First-principles data

trigonal Cs$_{3}$Bi$_{2}$Br$_{9}$ (space group P-3m1, No. 164) / HSE06 hybrid DFT / computed direct gap E$_{g}$^dir: 3.15 eV; vs lab value: band gap = 2.5 eV
rhombohedral TbB (space group R-3m, No. 166) / r2SCAN+D4 (remark: 4f moments left out; the magnetic order is undecided) / highest magnetic moment on any atom: 0.02 Bohr magnetons / magnetization: 0.03 T / magnitude of the spin polarization at the Fermi level: 4 %
triclinic Zr$_{15}$VO$_{32}$ (space group P1, No. 1) / r2SCAN meta-GGA (remark: the magnetic order is undecided) / highest magnetic moment on any atom: 0.83 Bohr magnetons / magnetization: 0.02 T / ferromagnetic stabilization energy relative to the lowest competing magnetic order: 0.0 meV per magnetic atom
monoclinic Ag$_{2}$In$_{2}$Se$_{3}$S (space group C2, No. 5) / r2SCAN+rVV10 / crystal density: 5.61 g/cm³ / energy relative to the most stable decomposition products: 2 meV/atom / cohesive energy of the solid: 3.36 eV/atom
orthorhombic Ag$_{2}$GeSeS$_{2}$ (space group Cmc2$_{1}$, No. 36) / TASK / computed band gap: 1.35 eV
monoclinic Bi$_{4}$As$_{3}$Te (space group Pm, No. 6) / r2SCAN+rVV10 / average volume per atom: 29.3 A^3/atom
monoclinic Ag$_{8}$Cd$_{3}$Sn$_{4}$VSe$_{12}$S$_{4}$ (space group Cm, No. 8) / HSE06 hybrid DFT / computed band gap: 0.53 eV
CdIn16Ge7Te32 (space group I-4), (101) surface / DFT (PBEsol) / γ$_{surf}$: 0.21 J/m2
Er2MgCu2 (space group P4/mbm) / r2SCAN meta-GGA / shear modulus of elasticity: 15 GPa / tensile modulus: 42 GPa
tetragonal Zr$_{2}$WSi$_{2}$ (space group P4/mbm, No. 127), (201) surface plane / r2SCAN meta-GGA / workfunction: 4.31 eV
Cu2Ga2Se3S (space group C2) / the study of doping limits (r2SCAN, against HSE06's band edges) / n-type doping limit below the CBM: 0.50 eV / p-type doping limit above the VBM: -0.31 eV
rock-salt TiC / r2SCAN+rVV10 / bulk elastic modulus: 267 GPa; vs lab value: bulk modulus = 242 GPa (NaCl structure, from elastic constants)
HgGa4Sb4Te (space group R3m), neutral Ga vacancy / r2SCAN+rVV10 / total magnetic moment change ΔM upon vacancy formation: 0.00 Bohr magnetons
rhombohedral Sc$_{2}$TlP (space group R-3m, No. 166) / HSE06 hybrid DFT / magnetic moment: 0.00 μB per atom
triclinic HeCu$_{48}$Ge$_{18}$ (space group P1, No. 1), without spin polarization / r2SCAN meta-GGA / average volume per atom: 12.9 A^3/atom
tetragonal MnCo$_{5}$Ga$_{4}$ (space group P4/mmm, No. 123) / r2SCAN meta-GGA / average volume per atom: 11.7 A^3/atom
triclinic Ga$_{7}$AlO$_{12}$ (space group P-1, No. 2) / r2SCAN+rVV10 / E$_{f}$: -2.30 eV/atom
melilite-type La$_{2}$Be$_{2}$GeO$_{7}$, (201) surface plane / r2SCAN meta-GGA / ionization potential: 5.85 eV
monoclinic CsBiMgSe$_{3}$ (space group P2$_{1}$/m, No. 11), neutral selenium-site vacancy, Se-rich regime / r2SCAN+rVV10 / energy of formation: 1.93 eV
orthorhombic CaVO$_{3}$, (120) surface plane / DFT (PBEsol) / γ$_{surf}$: 1.13 J/m2
tetragonal Ba$_{8}$HfTi$_{7}$O$_{24}$ (space group I4mm, No. 107) / HSE06 hybrid DFT / computed band gap: 3.35 eV
NaMg3Al8 (space group P3m1) / r2SCAN meta-GGA / crystal density: 2.30 g/cm³ / energy relative to the most stable decomposition products: 16 meV/atom / cohesive energy of the solid: 2.91 eV/atom / DOS(E$_{F}$): 0.43 per eV per atom
tetragonal Ag$_{6}$MgS$_{4}$ (space group P4$_{2}$/nmc, No. 137) / G0W0@r2SCAN (with r2SCAN's spin-orbit coupling added) / computed G0W0+SOC direct band gap: 1.73 eV / computed G0W0+SOC direct–fundamental gap difference: 0.02 eV
triclinic Tl$_{2}$SiS$_{3}$ (space group P-1, No. 2), (010) surface plane / DD-RSH-CAM, as a correction to r2SCAN+rVV10 / depth of the valence band maximum below the vacuum level from DD-RSH-CAM: 5.40 eV / DD-RSH-CAM electron affinity: 2.54 eV